Calculated properties

formula & space group & case & functional & remark & result \\
\hline
Zr5Cd2C3 & R-3m, #166 & - & PBEsol & - & V/N 17 Å^3/atom \\
Cu3RuF7 & Cm, #8 & - & TASK & - & net spin moment 0.2 Bohr magnetons per atom \\
LiVPtZn & F-43m, #216 & using the LiNbPtZn cell parameters & LDA (VWN) & - & computed E_gap 0.0 eV \\
rock-salt ZnTe & Fm-3m, #225 & - & LDA & doubtful & mean Fermi velocity ⟨v_F⟩ 7.091 10⁵ m/s \\